Computed values

formula  space group  case  theory  complex binding energy ($\mathrm{Hf_{Al}}^{+1}$ + $\mathrm{Sr_{La}}^{+1}$ -> ($\mathrm{Hf_{Al}}$-$\mathrm{Sr_{La}}$)$^{+2}$, positive means attraction) [eV]  complex binding energy ($\mathrm{Hf_{Al}}^{+1}$ + $\mathrm{Sr_{La}}^{0}$ -> ($\mathrm{Hf_{Al}}$-$\mathrm{Sr_{La}}$)$^{+1}$, positive means attraction) [eV]  complex binding energy ($\mathrm{Hf_{Al}}^{+1}$ + $\mathrm{Sr_{La}}^{-1}$ -> ($\mathrm{Hf_{Al}}$-$\mathrm{Sr_{La}}$)$^{0}$, positive means attraction) [eV]
rhombohedral LaAlO3  R-3c  Hf on Al's site next to Sr on La's site  DFT-HSE06  0.03  0.11  0.23